GaMgPd in P$\bar{6}$m2, hexagonal, V$_\text{Pd}^{×}$, 36-atom supercell, referenced to the pure elements by PET-OMat-S (machine-learned potential) => formation energy E$_{f}$ 2.0 eV
Ag3Cu2 in R-3m, (10-11) surface, 12.0 Å film by HSE06 => theoretical VBM–CBM gap 0.0 eV
Cr$_{3}$V$_{2}$ in I4/mmm, tetragonal, Sn$_\text{V}$, 1 of 10 replaced by HSE06 => mean density of states in a window of roughly ±0.4 eV centred on E$_{F}$ 0.601 states/eV per atom
BaPb2Br3I3 in P-6 by GGA-PBEsol => directional harmonic mean hole mass ⟨1/m$_{h}$*⟩⁻¹ 0.680 m₀, G$_{Hill}$ 14.96 GPa, E$_{VRH}$ 39.39 GPa, Γ-point frequency of the computational cell's topmost phonon branch 132.1 cm⁻¹, polycrystalline Poisson's ratio ν (Hill average) 0.317, polycrystalline P-wave velocity 2.890 km/s
InGa3PAs3 in R3m, neutral P-on-Ga antisite (site 2 of 3), 32-atom cell, from the pure elements by GGA-PBEsol => formation energy E$_{f}$ 2.1 eV
Ni$_{4}$Pt in I4/m, tetragonal by PBEsol+DMFT => largest local d moment surviving at long times in the paramagnet 0.330 μB, maximum equal-time d-shell moment 1.052 μB, quasi-particle mass in units of the bare band mass 2.072
ordered Mg$_{0.4}$Cd$_{0.4}$Hg$_{0.2}$Te in Imm2, orthorhombic, (100) face, film thickness 4.6 Å by HSE06 => conduction band minimum below the vacuum level 3.1 eV
Au$_{2}$Ca$_{3}$Sr$_{4}$ in C2/m, monoclinic, (010) face, film thickness 8.3 Å by PET-MAD-S 1.6 (machine-learned potential) => surface formation energy 0.5 J m⁻²